Computed values

Crystal & Space group & System & Method & Remark & Bulk modulus B [GPa] & measured \\
\hline
CoNiAgCu & Pmm2 & - & EAM (force field) & - & 127 & - \\
Nb8CuNi3 & C2/m & - & DFT-r2SCAN & - & 186 & - \\
YAgCuGa & F-43m & - & PET-OMat-S (machine-learned potential) & - & 82 & - \\
CuAlTe2 & Pmn21 & - & DFT-PBEsol & - & 55 & - \\
ZrSi & Cmmm & in the TiSi lattice & DFT-PBEsol & - & 267 & - \\
Mg2PtAl & P63/mmc & - & DFT-HSE06 & - & 96 & - \\
Sc4GaC2Bi & P-6m2 & on the lattice of Sc4GaC2Sb & DFT-r2SCAN & - & 106 & - \\
Zr2Nb2B3 & C2/m & - & PET-OMat-S (machine-learned potential) & - & 155 & - \\
SrZn2YTe4 & P2/m & - & DFT-HSE06 & - & 37 & - \\
PuBi & Fm-3m & - & MACE-MPA-0 (machine-learned potential) & - & 44 & bulk modulus = 61 GPa (NaCl type) \\
ordered KIn0.5Ga0.5Te2 & C2 & - & PET-MAD-S 1.6 (machine-learned potential) & - & 18 & - \\
Sc4AsSe4 & C2/m & - & PET-OMAD-S (machine-learned potential) & - & 58 & - \\
Pt3Se4 & C2/m & - & DFT-PBEsol & - & 95 & - \\
Cu4FeAl5 & P4/mmm & - & MACE-MPA-0 (machine-learned potential) & - & 127 & - \\
Ni2CuSb & P4/mmm & - & PET-OMat-S (machine-learned potential) & - & 146 & - \\
MnZrF6 & R-3 & - & DFT-PBEsol & - & 13 & - \\
CaV2O4 & Cmcm & - & DFT-r2SCAN & not the ground state; doubtful: the cells may be in different spin or electronic states, so their differences needn't come from the stated change & 217 & - \\
BaTaO3 & Pm-3m & - & SevenNet-l3i5 (machine-learned potential) & - & 183 & - \\
Mn2GeCl6 & C2/m & - & rVV10 & - & 24 & - \\
FeRhNi2 & P4/mmm & - & PET-OMat-S (machine-learned potential) & - & 173 & - \\
C10F4N4S4 & P21/c & - & rVV10 & - & 13 & - \\
TiPdPb & F-43m & - & MACE-MPA-0 (machine-learned potential) & - & 86 & - \\
Sn3STe2 & Cm & - & DFT-r2SCAN & - & 29 & - \\
Lu3InO6 & R-3 & - & SevenNet-0 (machine-learned potential) & - & 147 & - \\